Simulation summary

## Zr2Al3, (110) film, about 9 Å thick ({210} on the underlying cubic axes), with Zn for the outermost Al
DFT (LDA) results
electronic DOS in a window of about ±0.2 eV centered on the Fermi energy: 0.782 states/eV per atom

## Ti$_2$W$_3$N$_5$ [P$\bar{6}$m2], neutral $\mathrm{v_{N}}$ center (site 3 of 3), periodic cell with 40 atoms
HSEsol+SOC results
electronic DOS in a window of about ±0.4 eV centered on the Fermi energy: 0.219 states/eV per atom

## Li$_3$YAs$_2$ [P$\bar{3}$m1]
DFT-PBEsol results
min. optical phonon freq. at Γ (imag. as negative): 128.8 1/cm

## PbCdOCl$_2$ [P2$_1$/c]
HSEsol results
calculated min. direct gap: 4.349 eV

## Sc$_4$Pt$_2$CuZn [R$\bar{3}$m], (11$\bar{2}$0) surface plane, thickness t = 11.5 Å
DFT-PBEsol results
electron work function: 3.67 eV

## Ba2MnO3 [C2/c], La substituting for Ba (site 2 of 2), 1 in 8
PBEsol+DMFT results
remark: not the ground state
max. long-lived d moment (PM state): 4.748 μB
largest instantaneous d-electron local moment: 4.775 μB

## Pt3Zn2 [R-3m], (10-11) surface, 9.7 Å film
DFT (LDA) results
electron work function: 4.99 eV

## ordered Cd$_{0.75}$Zn$_{0.25}$S$_{0.75}$Te$_{0.25}$ [P1], $\mathrm{Sb_{Cd}}$ center (site 2 of 6), 1/12 substitution
DFT-r2SCAN results
substitution energy: 2.46 eV